## PmF3 in I4/mmm
r²SCAN results
smallest fluorine–fluorine separation d_min: 2.47 Å
shortest Pm–F distance: 2.47 Å

## SrZnGaAl2 in Imm2
r²SCAN results
shortest Ga–Al distance: 2.58 Å
shortest Zn–Al distance: 2.63 Å
shortest Sr–Ga distance: 3.30 Å

## Sc5Mg2Ni2Cu in P4/mbm
r²SCAN results
shortest Sc–Ni distance: 2.56 Å
shortest Sc–Cu distance: 2.83 Å
shortest Mg–Ni distance: 2.98 Å

## MnSnS3 in Pnma
r2SCAN+rVV10 results
shortest Mn–S distance: 2.34 Å
shortest Sn–S distance: 2.58 Å